DFT results

We ran HSE06 with spin-orbit coupling where it matters, at 300 K on Cu2HgGeTeS3 (Cm, No. 8) and found that its density-of-states mass of the holes in HSE06 is 0.77 mₑ.